| crystal | space group | functional | computed band gap [eV] |
|---|---|---|---|
| Be2Cd2SeTe3 | Fmm2 | evGW0@r²SCAN | 2.48 |